Calculated properties

crystal, space group, case, functional, remark, electron effective mass [m_e]
Ba2Al3GaSe8, No. 6, -, N12, -, 0.56
tetrafluoromethane (CF4), No. 15, -, r2SCAN+rVV10, -, 0.67
Cs2SnCl2At2, No. 139, -, TASK, -, 0.34
MgZnMo2O8, No. 3, "[010], [001] shear strain component = +2.25%", r²SCAN, -, 1.45
InGa4P3Sb2, Imm2, -, r²SCAN, -, 0.07
K3Na2AuO2Te, P-4m2, -, LDA, -, 1.08
CdPb2SnS4, No. 12, -, LDA, -, 0.23
BFN (Ba2FeNbO6), No. 225, -, LAK, doubtful, 0.75